FeV₂Se₄ in Cm, No. 8 / r2SCAN shifted to the HSE06 gap / computed onset above band gap 0.27 eV / onset of direct absorption at 10 per μm 0.94 eV / direct absorption at 589 nm 31 per μm / efficiency of an ideal solar cell 0.5 μm thick by direct absorption 12.8 %
La₇SiBi₂N₂ in I4/mmm, No. 139 / r2SCAN+rVV10 / field gradient Vzz (N) 0.12 ×10²¹ V/m² / field gradient's asymmetry (N) 0.00 / quadrupole coupling size (N) 0.057 MHz / highest NQR line (N) 0.043 MHz
Sc₆Ni₂N in P2₁/c, No. 14 / r²SCAN / mean Bader basin volume (Sc) 13.1 Å³ / mean Bader basin volume (Ni) 31.7 Å³ / mean Bader basin volume (N) 14.4 Å³
NaLa₂AgSe₄ in P2/m, No. 10 / r2SCAN+rVV10 / computed least direct gap 2.35 eV